{"formula": "alpha-aluminium oxide", "case": "defect pair of a Ge substitutional on Al and a Si substitutional on Al, most favourable atomic arrangement for each defect charge", "xc": "HSE06 hybrid DFT", "remark": "the pair may not be bound; its two charges lie on unlike sites or axes; not checked against measurements", "transition level above the valence band top at a hydrostatic volume change of -1.5% (+2/0) [eV]": 5.258, "transition level above the valence band top at a hydrostatic volume change of +1.5% (+2/0) [eV]": 5.053, "transition level above the valence band top at -2% biaxial strain in the (001) plane (+2/0) [eV]": 5.355, "transition level above the valence band top at +2% biaxial strain in the (001) plane (+2/0) [eV]": 4.725, "transition level above the valence band top at -1% strain under uniaxial stress along [100] in the most favourable orientation (+2/0) [eV]": 5.190, "transition level above the valence band top at +1% strain under uniaxial stress along [100] in the most favourable orientation (+2/0) [eV]": 5.077}
{"formula": "α-quartz SiO2(10-10) with 7.6 vicinal silanols per nm²", "case": "etch step (*O)SiF3 + HCl(g) → *OH + SiClF3(g) (HCl breaking the last Si-O back bond; once the site has reacted with 2 HF), 1.31 nm² cell", "xc": "rev-vdW-DF2//r²SCAN+rVV10", "remark": "not checked against measurements", "adsorption energy before reaction (negative if bound) [eV]": -0.39, "reaction energy (from the separated reactants to the separated products) [eV]": 0.20, "reaction energy (from the separated reactants to the adsorbed products, before desorption) [eV]": -0.02, "desorption energy of the gaseous product [eV]": 0.22}
{"formula": "β-silicon nitride", "sg": "P63/m", "case": "defect pair of a Ge substitutional on Si and a H interstitial, spin-polarized, total moment 1 μB at charge state -2 and 0 μB at charge state -3, not the lowest-energy structure but a metastable one at charge state -2", "xc": "HISS", "remark": "it has rearranged away from the named sites; one charge is never the lowest (negative U); the pair isn't bound at some charges; such values missed their lab check", "emission width at 0 K (hole capture at charge -3) [eV]": 0.56}
{"formula": "an extra B atom in amorphous Ti35Al15N50", "case": "in one cell, at the highest saddle of the easiest endless path, with nearby atoms N 1.36, Ti 2.14, Ti 2.21, Ti 2.40 Å away, without zero-point energy", "xc": "PBEsol on rescaled r²SCAN geometries", "remark": "not checked against measurements; the glass itself settled at a saddle, which makes this unsure; for H in metallic glasses such barriers are mostly above the measured ones; a learned potential made the glass", "activation energy of permeation (per atom, from α-rhombohedral B) [eV]": 2.32}